First-principles data

* ScHfRh2 (space group Fm-3m): the Boltzmann equation for a metal (on r2SCAN's electron-phonon coupling, with PBEsol's spin-orbit correction) electron λ_mfp (300 K, r2SCAN, any SOC correction applied) 5.9 nm, resistivity due to electron-phonon scattering at 300 K 17.71 μΩ·cm, electrical resistivity of a square nanowire 8 nm wide at 300 K (r2SCAN, with any SOC correction) 24.2 μΩ·cm, Drude momentum relaxation time of electrons at 300 K in r2SCAN, with any spin-orbit coupling correction included 8.3 fs, r2SCAN electrical resistivity anisotropy ratio (max/min, including any SOC correction) 1.00, r2SCAN electron-phonon resistivity at 300 K in the lowest-resistivity direction, including any SOC correction 17.71 μΩ·cm
* NdCrB4 (space group Pbam): DFT (r2SCAN) E_f -0.57 eV atom⁻¹
* Zn5Te4S (space group R3m): DFT (r2SCAN) aa component of the lattice thermal conductivity tensor at 300 K (BTE with r2SCAN force constants) 6.10 W/m-K, κ_L along b at 300 K (r2SCAN, phonon BTE) 6.10 W/m-K, c-axis phonon thermal conductivity κ_ph at T = 300 K (Boltzmann transport equation, r²SCAN meta-GGA) 5.94 W/m-K, thermal-conductivity-weighted median phonon mean free path at 300 K from r2SCAN BTE calculations 137.5 nm, directionally averaged lattice thermal conductivity κ_l at 300 K for a monoisotopic composition (Peierls–Boltzmann equation, r2SCAN) 6.15 W/m-K, four-phonon scattering rate of heat-carrying phonons normalized to their total rate at 300 K (Boltzmann equation, r2SCAN functional) 17.0 %
* Rb2Tl2V2O7 (space group P-3m1): r2SCAN+U E_f -2.12 eV atom⁻¹
* Y3Ag (space group Pnma): rev-vdW-DF2 calculated density 5.52 g/cm^3, energy above the convex hull of competing phases 32 meV/atom, total DOS at the Fermi energy 0.89 per eV per atom
* BaAg (space group Pnma), (001) facet: r2SCAN+rVV10 WF 2.40 eV
* Ni2FeSbO6 (space group R3): HSE06, on the structure from r2SCAN+U, of the electrons alone, at long wavelengths optical birefringence 0.026, index of refraction 2.179
* La2O (space group P4/mmm): phonons alone in r2SCAN, at 300 K electron λ_mfp (300 K, r2SCAN, any SOC correction applied) 1.9 nm, resistivity due to electron-phonon scattering at 300 K 57.24 μΩ·cm
* BaLa2Ru (space group R-3m): DFT (r2SCAN) theoretical band gap 0.00 eV
* YInS3 (space group P21/m): r2SCAN+rVV10 E_f -1.53 eV atom⁻¹
* Mn5Co6Si (space group Immm), (123) surface: DFT (r2SCAN) E_surf 2.45 J m⁻²
* BaTiOF4 (space group Pbcm): r2SCAN with independent particles and HSE06's gap, where absorption reaches 1 per μm photon energy at which the absorption coefficient reaches 1 μm⁻¹ 5.19 eV
* Th4ZnGa3 (space group Imm2): DFT (r2SCAN) E_f -0.49 eV atom⁻¹
* Y4ZrRh5 (space group P4/mmm), (111) facet: DFT (r2SCAN) WF 3.47 eV
* K2Sn2O3 (space group I213): phonons at Γ and the response to a field (r2SCAN+rVV10) static dielectric constant used in AMSET 8.7, ħω_po 48 meV
* CuGePS (space group R3m), temperature: 600, bands: hse06: Boltzmann transport at a constant relaxation time (r2SCAN's bands fitted to HSE06's, with spin-orbit coupling) thermopower of the undoped material at 600 K -208 μV/K
* Ni6O7 (space group P1): hybrid DFT (HSE06) E_f -1.26 eV atom⁻¹
* MnSn2O6 (space group P42/mnm): r2SCAN+U max. atomic moment 2.67 μ_B, saturation magnetic polarisation J_s 0.35 T, lowest energy among non-FM spin configurations, referenced to FM 4 meV per magnetic atom
* Ti4ON (space group Fdd2), spin-orbit: if heavy: isotropic Eliashberg theory in r2SCAN superconducting critical temperature T_c from the isotropic Eliashberg equations 0.7 K
* In2Ga3As3S3 (space group Pmm2): DFT (r2SCAN) thermal-conductivity-weighted median phonon mean free path at 300 K from r2SCAN BTE calculations 65.4 nm, directionally averaged lattice thermal conductivity κ_l at 300 K for a monoisotopic composition (Peierls–Boltzmann equation, r2SCAN) 5.55 W/m-K, four-phonon scattering rate of heat-carrying phonons normalized to their total rate at 300 K (Boltzmann equation, r2SCAN functional) 27.0 %
* LiPaPd6 (space group P4/mmm): Eliashberg theory (on r2SCAN's linear response, with PBEsol's spin-orbit correction) r2SCAN electronic specific heat coefficient γ, including any spin-orbit correction 6.25 mJ/(mol K²), anisotropic Migdal–Eliashberg critical temperature T_c (r²SCAN, SOC-corrected where applicable) 0.0 K, λ_e-ph 0.14, superconducting critical temperature T_c from the isotropic Eliashberg equations 0.0 K, λ_ep⟨(ħω)²⟩ in r²SCAN, including any correction for spin–orbit coupling 39 meV², logarithmic average phonon frequency ω_log in r2SCAN, including any spin-orbit correction 13.3 meV
* Os2NbGa (space group Fm-3m), (211) facet: DFT (r2SCAN) WF 4.25 eV
* TmTaOs2 (space group P4/mmm): DFT (r2SCAN) (remark: 4f moments left out) magnetic moment per atom 0.00 Bohr magnetons per atom
* Mg5CdS6 (space group C2/m): hybrid DFT (HSE06) theoretical minimum vertical gap between the valence and conduction bands 3.08 eV, theoretical band gap with SOC 3.07 eV, calculated density 3.27 g/cm^3, energy above the convex hull of competing phases 35 meV/atom
* CsZnGaF6 (space group Imma): r2SCAN0, of the electrons alone, at long wavelengths optical birefringence 0.003, index of refraction 1.455
* CdSnSbP (space group I2_12_12_1): hybrid DFT (HSE06) theoretical band gap 0.38 eV
* Hf4Al2CN (space group P-3m1): DFT (r2SCAN) mean interband contribution to Im ε between 800 and 2500 nm 22.5, average C_abs/V of a small sphere in water (λ = 700–1350 nm) 6.5 μm² per μm³, average C_abs/V of a small sphere in water (λ = 400–700 nm) 13.7 μm² per μm³
* Cd3Ni3(AsO4)4 (space group P21/c): r2SCAN+U magnetic moment per atom 0.00 Bohr magnetons per atom
* ZrSnO4 (space group Cmmm): strained cells' stresses (r2SCAN) longitudinal elastic constant c_l (input to AMSET) 339 GPa
* Ti2InC MAX phase: DFT (r2SCAN) E_f -0.80 eV atom⁻¹
* Mg3SeS2 (space group Cc): Boltzmann equation in the hybrid HSE06 max-to-min anisotropy ratio of the phonon thermal conductivity at 300 K from HSE06 BTE calculations 1.22, LTC in the most thermally resistive direction at 300 K from the phonon Boltzmann equation at the HSE06 level 11.68 W/m-K, HSE06 average phonon linewidth-to-frequency ratio at 300 K 0.7 %, average lattice thermal conductivity at 300 K from the Boltzmann transport equation (HSE06) 12.98 W/m-K
* Fe6Ga (space group R-3m): DFT (r2SCAN) percentage of the positive CTE contribution offset by negative-Grüneisen modes at 300 K (r2SCAN) 0.00 %, direction-averaged CLTE at 300 K (full QHA with r2SCAN) 13.1 ×10⁻⁶ K⁻¹, Eα² at 300 K (Young's modulus E, mean linear CTE α from r2SCAN) 28.3 J/(m³ K²)